Calculated properties

beta-Si3N4, C interstitial (C_{i}), charge state +2, Cs symmetry / r²SCAN (remark: the structure may be metastable in r2SCAN) / ⟨d(C–N)⟩ over 2 N neighbors of the defect C: 1.393 angstrom / total spin magnetic moment: 0 μ_B